Computed values

PBEsol predicts that a neutral P vacancy (site 5 of 6) in GaAl5P6 (Cm) (36-atom cell) (remark: doubtful) has a net spin moment of the cell of 0.233 μB and a largest spin moment on one atom of 0.057 μB.